DFT results

WC gives NaLiAl2O4 [Pc] (+2% biaxial strain in the (100) plane, other dimensions held) an average electron effective mass of 0.44 m0.